r2SCAN meta-GGA predicts that a neutral Cu interstitial in Lu2Te3 (R-3) (30-atom cell) (remark: doubtful) has a net spin moment of the cell of 0.115 μB and a largest spin moment on one atom of 0.019 μB.
PET-OMat-S (machine-learned potential) gives Ni substituting for Si in Ti3FeAl3Si2 (P31m) (1 in 6) a substitution energy of 0.25 eV.
DFT (PBEsol) predicts that ordered Ca3Ga0.5Al0.5(100) (I4/mmm) (thickness t = 5.2 Å) has a surface energy of 0.60 J/m2.
HSE06 hybrid DFT gives YScGa2N4 (P2/m) a theoretical widest gap near the Fermi level of 2.534 eV and a theoretical gap between filled and empty levels of 2.534 eV.
SCAN+rVV10 gives SrMg4Ag2(001) (P4_2/mnm) (thickness t = 9.1 Å) (remark: doubtful: it includes the strain energy of another functional's geometry) a surface energy of 0.92 J/m2.
HSE06 hybrid DFT gives a gold-on-cadmium substitution (site 1 of 7) in ordered Cd0.875Hg0.125Se0.875Te0.125 (P3m1) (1/21 substitution) a theoretical widest gap near the Fermi level of 0.652 eV and a theoretical gap between filled and empty levels of 0.000 eV.
r2SCAN meta-GGA gives a tungsten-on-calcium substitution in K2NiF4-type Ca2SiO4 (I4/mmm) (1/10 substitution) (remark: doubtful: the run may have ended in a false, metastable or unconverged electronic or spin state) a substitution energy of 9.57 eV.
HISS gives YInSe2(11-20) (R3m) (thickness t = 6.1 Å) a theoretical smallest direct gap of 2.184 eV.
DFT-LDA predicts that a (001) slab of InI2 (~11 Å thick, outermost I replaced by Br) has an electron affinity of 4.26 eV.
optB88-vdW gives Rh2Al5 (P6_3/mmc) (remark: doubtful: it includes the strain energy of another functional's geometry) an energy of formation of -0.75 eV/atom.
PBEsol+U predicts that K2Li3AgV2O8 (P-4) (remark: doubtful: it includes the strain energy of another functional's geometry) has an energy of mixing from KAg2VO4 and KLi2VO4 in the I-42m structure of -4.714 meV/atom.
r2SCAN+SOC gives P substituting for C (site 2 of 3) in Ta4TiC5 (R-3m) (1 in 20) (remark: doubtful: it includes the strain energy of another functional's geometry) a substitution energy of 2.10 eV.
SevenNet-0 (machine-learned potential) predicts that Pd2Au16In9 (Cm) (middle one of the dopant pairs) has an interaction energy of the pair (negative for attraction) of -0.020 eV.
DFT (PBEsol) predicts that PtPdTe4(110) (C2/m) (thickness t = 11.9 Å) has a theoretical band gap of 0.00 eV.
AM05+U predicts that a titanium-on-bismuth substitution in LuBiO3 (Pnma) (x_Ti = 25%) has a net spin moment of the cell of 1 μB and a largest spin moment on one atom of 0.443 μB.
MACE-MPA-0 (machine-learned potential) predicts that a magnesium-on-cobalt substitution in Mn2CoGe (F-43m) (1/8 substitution) has a substitution energy of 1.39 eV.
HSE06 hybrid DFT gives ordered Cd0.6Zn0.4Se0.6S0.4 (Cm) an energy of formation of -0.79 eV/atom.
DFT (PBEsol) gives SrCa2MgAu4(10-10) (R-3m) (thickness t = 5.7 Å) a surface energy of 0.74 J/m2.
HSEsol gives Na2PtS2 (Immm) a theoretical band gap of 1.71 eV.
r2SCAN meta-GGA gives a gallium-on-zinc substitution (site 2 of 2) in ordered Cd0.25Hg0.25Zn0.5Se (P1) (1/8 substitution) a lattice constant a of 4.195 Å, a lattice constant b of 7.242 Å, a lattice constant c of 7.309 Å, a mean distance from the doped site to its 4 nearest neighbours of 2.559 Å and a change in volume per atom of 1.367 %.
DFT (PBEsol) predicts that a palladium-on-platinum substitution in MgTiIrPt (I-4m2) (1/8 substitution) (remark: doubtful: the average over energy may be far from the value at the Fermi level itself, and can even change the other way) has a density of states within about 0.4 eV of the Fermi level of 0.384 states/eV per atom.
vdW-DF3-opt2 predicts that Zr3Se4 (C2/m) has a density of states within about 0.2 eV of the Fermi level of 0.585 states/eV per atom.
PET-MAD-S 1.6 (machine-learned potential) predicts that CSi3 (P-4m2) has a volume of 14.5 Å³/atom.
HSE06 hybrid DFT predicts that LiYbCu2P2(10-10) (P-3m1) (thickness t = 6.8 Å) (remark: doubtful: it includes the strain energy of another functional's geometry) has a surface energy of 1.48 J/m2.